crystal; space group; functional; energy spacing of the two uppermost valence bands [eV]
NaCaTaS4; P21/m; r2SCAN+rVV10; 0.12
C4H16B10; #15; r2SCAN+rVV10; 0.00
K2Sc2SnO6; #12; r2SCAN; 0.11
RbAg2BiBr6; #146; r2SCAN+rVV10; 0.00
YSiF7; P21; r2SCAN; 0.00
Th2SbON; #119; r2SCAN; 0.00
TlZn3GaO6; #160; r2SCAN; 0.00
SrSn(PO4)2; #147; r2SCAN; 0.00
Na3MoO4Cl; #129; r2SCAN; 0.00
RbAuH; #65; r2SCAN+rVV10; 1.66
BaAg2SnS4; #23; r2SCAN; 1.69
C12H26N6O8; P-1; r2SCAN+rVV10; 0.01